Calculated properties

In-Ga-Zn oxide (amorphous, 1:2:1 metal atomic ratio), Ga atom (with a share of the trapped electrons; neighbours O at 1.85, 1.87 and 1.87 Å; nearest metal Zn at 2.48 Å; 1.28 Å from the defect) at an O vacancy (charge 0; the missing O was bonded to 2 Ga and 2 Zn; nearest metals Ga at 1.3 Å, Zn at 1.8 Å, Zn at 2.0 Å, Ga at 2.4 Å and Ga at 3.2 Å) by r2SCAN (remark: a learned potential made the glass; includes a lasting rearrangement of the glass) => change in s-orbital occupation in the atomic sphere relative to the same atom in the defect-free structure 0.11
Mg-Si co-doped wurtzite GaN with 8.33% Mg and 8.33% Si on the cation sites, (0001) layer under equibiaxial strain of -2%, one Ga₄₀Mg₄Si₄N₄₈ special quasi-random cell, domain-wall-free polarity inversion through the h-BN-like layered structure by r²SCAN+rVV10 => mean anion–cation relative displacement 1.336 angstrom, average effective charge carried by an anion during switching -2.92 e
gaseous GaHI, name: hydridoiodogallium by binary-encounter-Bethe (BEB) theory on G0W0 levels//ωB97X-D3(BJ) (remark: not checked against measurements) => incident electron energy at maximum ionization cross section 56 eV
fluorine-passivated Si(100)-2×1 surface with a single F on every dimer atom, intact adsorbed Sn(NMe2)4, surface coverage 0.85 nm⁻² by r²SCAN on r²SCAN+rVV10 geometries (remark: at best metastable, as a reacted form is lower) => vacuum level (VL) shift due to the adsorbate, referenced to the adsorbate-free surface -1.67 eV
InGaZnO₄ in non-crystalline form, reaction Zn-O + HCl → Zn-Cl + H-O of one molecule with one Zn-O bond, at one 1.97 Å bond picked for a low product, with the attacked Zn bonded to 4 O, and the leaving O to 2 Zn and 2 In at angles of 84°, 113° and 166° to the bond by r²SCAN+rVV10 (remark: a learned potential made the glass; other bonds change too; the molecule falls apart with no barrier; the attacked bond doesn't fully break) => zero-point energy correction to the reaction energy (relative to the free gas and the empty glass) 0.17 eV
o-HfO₂ (Pca2₁), Ti–Zr defect pair (Ti_Hf–Zr_Hf), spin-1/2 center with charge +1 and roughly C1 symmetry by r²SCAN on HSE06 geometries (remark: a lower, rearranged state exists; the electron may be partly the host's own) => N↑ − N↓ summed over all Hf atoms -0.02 electrons, N↑ − N↓ summed over all O atoms 1.05 electrons, N↑ − N↓ summed over all Ti atoms -0.03 electrons, N↑ − N↓ summed over all Zr atoms 0.00 electrons
reaction Co(tmeda)Cl2* → Co(CH3N(CH3)CH2CHN(CH3)CH3)Cl2* + H* on Si-terminated CoSi2(111) precovered with 16.1 Si per nm², 1.49 nm² cell, tmeda: tetramethylethylenediamine by r²SCAN+rVV10//rev-vdW-DF2 (remark: the same calculation in rev-vdW-DF2 missed its lab check on clean surfaces' barriers; the clean surface was searched harder than the layer; only an estimate, as no saddle converged; a reactant or product has no intact minimum; the clean surface's value is doubtful; it binds differently on the clean surface) => transition-state energy relative to that on the clean surface, both referenced to the gas phase -0.02 eV
bare Rh(111) slab, C atom (bonded to 2 H and 2 C) of intact adsorbed CpH, surface coverage 1.01 nm⁻² by PBEsol ΔSCF on r²SCAN+rVV10 geometries (remark: not checked against measurements) => core-level C 1s binding-energy shift (relative to C bonded to 2 H and 2 C in gaseous CpH, after adding the adsorbate-free surface's work function) -1.52 eV